Calculated properties

crystal, space group, theory, formation energy [eV per atom]
SrIrIn6, Pmma, r2SCAN, -0.39
WCa2Na3O6, "C2/m, #12", r2SCAN+U, -2.49
TbYH2I4, P-6m2, r2SCAN+rVV10, -1.40
In5PtY3, "P-62m, #189", r2SCAN, -0.79
Zn2PtMg3Y3, "P-62m, #189", r2SCAN, -0.53
K3AgMn2Cl9, P-3m1, r2SCAN+U+rVV10, -1.68
PuTl2Rb3O6, "C2/m, #12", r2SCAN+U, -1.77
Ta5Cs3O14, "P31m, #157", r2SCAN, -2.86
C5H8AgBrN2, "C2/m, #12", r2SCAN+rVV10, -0.09
MgCa2BaCl8, "P2/m, #10", r2SCAN+rVV10, -2.65
Ti6MoRu5, Immm, r2SCAN, -0.71
ordered Rb0.8K0.2At, "Immm, #71", r2SCAN+rVV10, -1.51
Al5Pd6Ti, "Immm, #71", r2SCAN, -0.83
SnIn2ZnBa, "Imm2, #44", r2SCAN, -0.47
Cu3Mn, "Pmmn, #59", r2SCAN, -0.03
AmK2Cl6, "P21/c, #14", r2SCAN+rVV10, -2.13